{"compound": "Zr2PtPd", "space_group": "Amm2", "method": "HISS", "calculated E_gap [eV]": 0.00}
{"compound": "Zn2IrSr", "space_group": "R3m", "method": "DFT (r2SCAN)", "lattice parameter a [Å]": 4.356, "lattice parameter c [Å]": 16.15, "mass per unit volume [g/cm^3]": 7.705, "mean nearest-neighbour (NN) spacing [Å]": 2.666, "minimum distance from Sr to its nearest neighbors [Å]": 3.026, "longest Sr bond length in the first coordination shell [Å]": 3.448}
{"compound": "Sc3CuGa2AlGe2", "space_group": "Amm2", "method": "r²SCAN+SOC", "DOS within ~0.2 eV of E_F [states/eV per atom]": 0.429}
{"compound": "Al8La3Sr", "space_group": "P3m1", "method": "TM", "volume [Å³/atom]": 22.2}
{"compound": "Ru3NbSi4", "space_group": "R3", "method": "SevenNet-l3i5 (machine-learned potential)", "frequency of the lowest Γ-point optical mode (negative values denote imaginary frequencies) [1/cm]": 98.12}
{"compound": "RhIrY2", "space_group": "Fm-3m", "method": "DFT-PBEsol", "λ_e-ph": 0.084, "electron mean free path at room temperature [nm]": 33.59}
{"compound": "NaAlAsH", "space_group": "P63mc", "method": "CAM-B3LYP", "frequency of the lowest Γ-point optical mode (negative values denote imaginary frequencies) [1/cm]": 55.18}
{"compound": "CuCrNb2", "space_group": "Fm-3m", "method": "DFT (LDA)", "remark": "doubtful", "avg. Fermi velocity v_F [10⁵ m/s]": 3.485}
{"compound": "Fe2Ni3Ag", "space_group": "P4/mmm", "method": "PBEsol+SOC", "calculated E_gap [eV]": 0.00}
{"compound": "BaRh2Zn", "space_group": "R-3m", "method": "DFT-PBEsol", "DOS within ~0.2 eV of E_F [states/eV per atom]": 0.665, "avg. Fermi velocity v_F [10⁵ m/s]": 2.178, "arithmetic mean of the Voigt and Reuss shear moduli [GPa]": 30.19, "VRH-averaged elastic modulus E [GPa]": 80.49, "second-order elastic constant C11 [GPa]": 199.8, "second-order elastic constant C12 [GPa]": 84.97}
{"compound": "ZrOHI", "space_group": "R-3m", "method": "r²SCAN+D3(BJ)", "remark": "without LO-TO splitting", "highest-frequency Γ mode without LO–TO splitting [1/cm]": 1250}
{"compound": "BiInO2", "space_group": "P6_3/mmc", "method": "DFT (r2SCAN)", "lattice parameter a [Å]": 3.352, "lattice parameter c [Å]": 13.81, "mass per unit volume [g/cm^3]": 8.789, "mean nearest-neighbour (NN) spacing [Å]": 2.255, "minimum distance from In to its nearest neighbors [Å]": 2.214, "longest In bond length in the first coordination shell [Å]": 2.214}